Calculated properties

Crystal & Space group & Method & Shear modulus G [GPa] & Young's modulus [GPa] \\
\hline
Ti₂C & P4₂/mnm, #136 & r²SCAN & 115 & 288 \\
BeZnGe₂As₄ & I4̄2m, #121 & r²SCAN & 51 & 124 \\